{"compound": "orthorhombic ErCrO3", "method": "r2SCAN+U", "F_vib(50 K) [meV per atom]": 68, "F_vib(100 K) [meV per atom]": 67, "F_vib(200 K) [meV per atom]": 59, "F_vib(298 K) [meV per atom]": 44, "F_vib(600 K) [meV per atom]": -39, "F_vib(1000 K) [meV per atom]": -203}
{"compound": "RbHfF5", "space_group": "Cmce", "method": "r2SCAN", "electron Fröhlich coupling constant": 11.5, "average ħω_LO [meV]": 41}
{"compound": "Sr3MgGe2", "space_group": "Ibam", "method": "r2SCAN", "Sr rms displacement from equilibrium along a, ⟨u_a²⟩^(1/2), at 298 K [Å]": 0.124, "u_rms(Sr) along b at 298 K [Å]": 0.127, "Sr c-axis RMS displacement at 298 K [Å]": 0.130, "Mg rms displacement from equilibrium along a, ⟨u_a²⟩^(1/2), at 298 K [Å]": 0.122, "u_rms(Mg) along b at 298 K [Å]": 0.110, "Mg c-axis RMS displacement at 298 K [Å]": 0.119}
{"compound": "MgCo2(PO4)2", "space_group": "P21/c", "method": "HSE06", "optical permittivity ε_opt": 2.69, "refractive index n": 1.64, "double refraction": 0.051, "normal-incidence reflectance below the band gap": 0.059, "electronic part of the polarisability (α_el) [Å³ per formula unit]": 13.8}